Calculated properties

LAK ΔSCF on r2SCAN geometries predicts that an In atom (with a share of the trapped electrons; neighbours O at 2.15, 2.25, 2.26, 2.26 and 2.47 Å; nearest metal Zn at 2.60 Å; 4.14 Å from the defect) at interstitial H (charge -1; as a hydroxyl; nearest metals Zn at 2.5 Å, Zn at 2.5 Å, Zn at 2.7 Å, Ga at 2.8 Å and In at 3.1 Å) in a-In–Ga–Zn–O with cation ratio In:Ga:Zn = 1:1:2 (remark: not checked against measurements; a learned potential made the glass; it may ionize in a larger cell; metals trap two of the electrons, and in HSE06 such forms are almost never as stable as charge +1; includes a lasting rearrangement of the glass; without the cell's charged background, about 0.2 eV higher per unit of positive charge) has an In 3d core-level binding energy shift relative to the In average in the defect-free film of -0.96 eV. LAK ΔSCF on r2SCAN geometries predicts that an In atom (neighbours O at 2.11, 2.12, 2.17, 2.27 and 2.30 Å; H at 1.98 Å; nearest metal In at 3.18 Å; 1.97 Å from the defect) at an O vacancy holding one H (charge +1; as H on metal; the missing O was bonded to 3 In; nearest metals In at 2.0 Å, In at 2.1 Å, In at 2.4 Å, Ga at 3.1 Å and Zn at 3.3 Å) in a-In–Ga–Zn–O with cation ratio In:Ga:Zn = 2:3:1 (remark: not checked against measurements; a learned potential made the glass; without the cell's charged background, about 0.2 eV higher per unit of positive charge) has an In 3d core-level binding energy shift relative to the In average in the defect-free film of -0.01 eV. LAK ΔSCF on r2SCAN geometries gives an In atom (with a share of the trapped electrons; neighbours O at 2.12, 2.21, 2.22 and 2.34 Å; H at 2.11 Å; nearest metal Ga at 2.53 Å; 1.82 Å from the defect) at an O vacancy holding one H (charge -1; as H on metal; the missing O was bonded to 2 In and 1 Ga; nearest metals Ga at 1.7 Å, In at 1.8 Å, In at 2.2 Å, Ga at 3.1 Å and Ga at 3.4 Å) in a-In–Ga–Zn–O with cation ratio In:Ga:Zn = 3:2:1 (remark: not checked against measurements; a learned potential made the glass; it may ionize in a larger cell; metals trap two of the electrons, and in HSE06 such forms are almost never as stable as charge +1; without the cell's charged background, about 0.2 eV higher per unit of positive charge) an In 3d core-level binding energy shift relative to the In average in the defect-free film of -0.51 eV. LAK ΔSCF on r2SCAN geometries gives an In atom (with a share of the trapped electrons; neighbours O at 2.10, 2.20, 2.25 and 2.63 Å; nearest metal In at 2.83 Å; 4.36 Å from the defect) at interstitial H (charge -1; as a hydroxyl; nearest metals Zn at 2.5 Å, Zn at 2.6 Å, In at 2.8 Å, Ga at 2.9 Å and Zn at 3.1 Å) in underdense amorphous InGaZnO4 of density 5.24 g/cm³ (remark: not checked against measurements; a learned potential made the glass; the structure isn't a minimum in HSE06; metals trap two of the electrons, and in HSE06 such forms are almost never as stable as charge +1; without the cell's charged background, about 0.2 eV higher per unit of positive charge) an In 3d core-level binding energy shift relative to the In average in the defect-free film of -0.02 eV. r2SCAN ΔSCF predicts that an In atom (neighbours O at 2.09, 2.26, 2.27, 2.29, 2.31 and 2.34 Å; nearest metal Ga at 3.08 Å; 3.84 Å from the defect) at an O vacancy (charge +2; the missing O was bonded to 2 In and 1 Ga; nearest metals Ga at 1.8 Å, In at 2.0 Å, In at 2.5 Å, In at 3.4 Å and Zn at 3.5 Å) in a-In–Ga–Zn–O with cation ratio In:Ga:Zn = 3:1:1 (remark: not checked against measurements; a learned potential made the glass; includes a lasting rearrangement of the glass; without the cell's charged background, about 0.2 eV higher per unit of positive charge) has an In 3d core-level binding energy shift relative to the In average in the defect-free film of 0.87 eV. r2SCAN ΔSCF predicts that an In atom (neighbours O at 2.09, 2.12, 2.19 and 2.21 Å; H at 1.86 Å; nearest metal In at 3.33 Å; 1.86 Å from the defect) at an O vacancy holding one H (charge -1; as H on metal; the missing O was bonded to 4 In; nearest metals In at 2.0 Å, In at 2.1 Å, In at 2.3 Å, In at 2.4 Å and In at 3.8 Å) in non-crystalline In-Ga oxide of metal composition In:Ga = 1:1 (remark: not checked against measurements; a learned potential made the glass; it may ionize in a larger cell; metals trap two of the electrons, and in HSE06 such forms are almost never as stable as charge +1; without the cell's charged background, about 0.2 eV higher per unit of positive charge) has an In 3d core-level binding energy shift relative to the In average in the defect-free film of -0.06 eV. r2SCAN ΔSCF predicts that an In atom (with a share of the trapped electrons; neighbours O at 2.19, 2.25, 2.25, 2.31 and 2.32 Å; nearest metal In at 2.85 Å; 3.73 Å from the defect) at an O vacancy holding one H (charge -1; as H on metal; the missing O was bonded to 1 In and 2 Ga; nearest metals Ga at 1.9 Å, Ga at 2.0 Å, In at 2.3 Å, In at 3.0 Å and Zn at 3.5 Å) in a-In–Ga–Zn–O with cation ratio In:Ga:Zn = 2:1:1 (remark: not checked against measurements; a learned potential made the glass; it may ionize in a larger cell; metals trap two of the electrons, and in HSE06 such forms are almost never as stable as charge +1; without the cell's charged background, about 0.2 eV higher per unit of positive charge) has an In 3d core-level binding energy shift relative to the In average in the defect-free film of -0.44 eV. HSE06 ΔSCF on r2SCAN geometries predicts that an In atom (with a share of the trapped electrons; neighbours O at 2.12, 2.19, 2.20 and 2.27 Å; nearest metal In at 2.77 Å; 3.79 Å from the defect) at interstitial H (charge -1; as a hydroxyl; nearest metals In at 2.4 Å, In at 2.5 Å, In at 2.5 Å, In at 2.6 Å and Ga at 3.0 Å) in non-crystalline In-Ga oxide of metal composition In:Ga = 2:1 (remark: not checked against measurements; a learned potential made the glass; metals trap two of the electrons, and in HSE06 such forms are almost never as stable as charge +1; includes a lasting rearrangement of the glass; without the cell's charged background, about 0.2 eV higher per unit of positive charge) has an In 3d core-level binding energy shift relative to the In average in the defect-free film of -0.57 eV.